Simulation summary

Mo₄ReS₁₀ (Cm)
functional: r2SCAN
remark: doubtful
DOS within ~0.4 eV of E_F: 0.282 states/eV per atom

Nb₂CN (P3m1), neutral nitrogen-on-carbon antisite, supercell of 36 atoms
functional: PBEsol
DOS within ~0.4 eV of E_F: 0.599 states/eV per atom